AlN with dual cation substitution by Zn (16.7%) and Zr (16.7%) in the layered-hexagonal (h-BN-type) phase, layers held planar, pinned to the wurtzite polymorph's (0001) surface mesh, biaxial in-plane strain of +1%, cation disorder from a single Al32Zn8Zr8N48 SQS; r2SCAN+rVV10; mean atomic charge of Al from Bader analysis 2.52 e; mean atomic charge of Zn from Bader analysis 1.11 e; mean atomic charge of Zr from Bader analysis 2.29 e; mean atomic charge of N from Bader analysis -2.24 e